* bare Cu(111) vs. methylated a-SiO2 as a SiOCH model (2.8 nm⁻² Si-CH3, 1.4 nm⁻² OH), initial uptake of bis(cyclopentadienyl)cobalt after the inhibitor (dimethylamino)trimethylsilane (100 Pa; a layer with a one-molecule gap in each cell wherever it stays, which leaves SiOCH with none), p_precursor = 10 Pa: transition-state theory on r2SCAN+rVV10 (no better than guessing on published processes) (remark: this method missed its lab check on sticking probabilities; first steps on ideal surfaces, not a film's selectivity; one patch of a glass that a learned potential made; the slab may have a lower form; this approach missed its lab check on selectivity; uptake on Cu(111) may be too high) log10(R_Cu(111)/R_SiOCH) for uptake at 150 °C 7.7, log10(R_Cu(111)/R_SiOCH) for uptake at 250 °C 6.0, log10(R_Cu(111)/R_SiOCH) for uptake at 350 °C 4.8